| Compound | System | Functional | Remark | ¹⁷O C_Q [MHz] |
|---|---|---|---|---|
| amorphous phase of InGaZnO$_4$ (3 K/ps quench) | O atom (bonded to 1 Ga and 3 Zn; 3.72 Å from the defect) at interstitial H (charge +1; as a hydroxyl; nearest metals Zn at 2.4 Å, In at 2.6 Å, In at 2.7 Å, In at 2.8 Å and In at 2.8 Å) | HSE06 on r²SCAN geometries | such values missed their lab check; a learned potential made the glass | 3.36 |